Computed values

HfSn2 in P6_222, (10-11) surface plane
functional: r²SCAN
work function φ: 4.31 eV

Nb2W3Mo2 in R-3m, (21-37) surface plane
functional: r²SCAN
work function φ: 3.99 eV

ScAu2In in Fm-3m, (331) surface
functional: r²SCAN+rVV10
work function φ: 4.40 eV

ScZr2Sb in P4_2/mmc, (210) surface plane
functional: r²SCAN+rVV10
work function φ: 3.69 eV

VCrGeC in P-3m1, (01-12) surface plane, without spin polarization
functional: r²SCAN
work function φ: 3.99 eV

Sc2NiIr5B2 in P4/mbm, (311) surface plane, without spin polarization
functional: r²SCAN
work function φ: 4.51 eV

Y3Ag3Ga8 in Immm, (012) surface plane
functional: r²SCAN
work function φ: 3.93 eV

Ag3CdIn in P2_1/m, (10-2) surface plane
functional: r²SCAN
work function φ: 4.23 eV

Zr3Ge in P4_2/n, (110) surface plane
functional: r²SCAN
work function φ: 3.37 eV

Sr3Ag2Sn3 in Cmcm, (010) surface plane
functional: r²SCAN+rVV10
work function φ: 2.88 eV

SrNi2Ge2 in I4/mmm, (103) surface plane, without spin polarization
functional: r²SCAN
work function φ: 3.52 eV

HfTiInN in P-3m1, (01-11) surface plane
functional: r²SCAN
work function φ: 3.94 eV

ZrCu2Si2 in I4/mmm, (110) surface
functional: r²SCAN
work function φ: 4.57 eV

Ni2TiSn in Fm-3m, (111) surface plane, without spin polarization
functional: GGA-PBEsol
work function φ: 4.73 eV

TiFeCo4Si2 in P4/mmm, (112) surface plane
functional: r²SCAN
work function φ: 4.62 eV

SrY2O2 in I4/mmm, (103) surface
functional: r²SCAN+rVV10
work function φ: 2.82 eV